Simulation summary

compound, system, theory, remark, result
"Mo(110), with half a layer of O in threefold hollows (2×1)", "Si atom (in H6NSi3; bonded to 2 H and N, and to O of the surface; one of 2 alike) of reacted trisilylamine (split into H6NSi3 (on Mo and O) and 3 × H (on Mo)), coverage 0.89 per nm²", RPBE ΔSCF on r²SCAN+rVV10 geometries, "its lab check passed, but had no case like this; other products may be lower", "EB(Si 2p3/2) (EF = 0, calibrated to one experimental line) 101.60 eV"
wurtzite AlN with Gd on 8.33% of the cation sites, "stress-free, one quasi-random Al44Gd4N48 cell, uniform polarization reversal through the layered hexagonal structure", GGA-PBEsol, -, spontaneous polarization Ps (half the switched charge along c) 126.2 μC cm⁻²
InGaZnO4 (space group R3m) doped with 3.1×10²¹ cm⁻³ Y on 25% of the Zn sites, "non-SOC calculation, crystal with distinct Ga and Zn layers, ordered array of charge-neutral dopants, undoped lattice constants from r2SCAN", HSE06 on r²SCAN geometries, not checked against measurements, "band velocity at EF normalised to the undoped value after correction for band folding by the dopant array 1.04; band-unfolding weight on the Fermi surface 93 %; relative Y weight in the band's Fermi-surface states 2.8 %; band weight on replaced host atom (undoped, at FS) 2.0 %"
amorphous In-Ga-Zn-O (In:Ga:Zn = 2:1:2), "O atom (bonded to 3 In and 1 Zn at 1.92 to 2.27 Å), quenched, defect-free, sample ID 4", r²SCAN with semicore states, such values missed their lab check; a learned potential made the glass, ¹⁷O C_Q 1.31 MHz
single Ni adatom on free-standing pristine monolayer h-BN under 6% biaxial tensile strain, at the energy maximum along the penetration reaction coordinate, r²SCAN+rVV10, -, atom-to-midplane distance of the sheet 0.75 Å; electrons lost by Ni according to Bader charge analysis 0.27 e; Hirshfeld moment on Ni 0.00 μ_B; total magnetic moment 0 μ_B; shortest Ni-B distance 1.83 Å; shortest Ni-N distance 1.84 Å
gaseous SbO2(OH), name: hydroxodioxoantimony, ωB97X-D3(BJ), -, distance from the Sb centre to the nearest ligand O atom 1.784 Å; max. central atom-ligand distance d(Sb-O) 1.916 Å; smallest O–Sb–O bond angle 109 deg; θ_max(O–Sb–O) 141 deg
2H-WSe2 (P63/mmc) substitutionally doped with niobium to 6.7×10²⁰ cm⁻³ (4.17% of the tungsten sites), "bulk layered material, ordered neutral dopants, lattice constants fixed at pristine r2SCAN+rVV10 values, SOC neglected", TASK on r²SCAN+rVV10 geometries, not checked against measurements, "band velocity at EF normalised to the undoped value after correction for band folding by the dopant array 0.96; band-unfolding weight on the Fermi surface 84 %; relative Nb weight in the band's Fermi-surface states 7.0 %; band weight on replaced host atom (undoped, at FS) 3.1 %"
amorphous In-Ga-Zn-O (In:Ga:Zn = 2:2:1), "Ga atom (bonded to 5 O; 4.00 Å from the defect) at interstitial H (charge +1; as a hydroxyl; nearest metals Zn at 2.4 Å, In at 2.4 Å, Zn at 2.6 Å, Ga at 2.7 Å and Zn at 2.9 Å)", HSE06 on r²SCAN geometries, such values missed their lab check; a learned potential made the glass, ⁷¹Ga quadrupolar coupling constant C_Q 8.8 MHz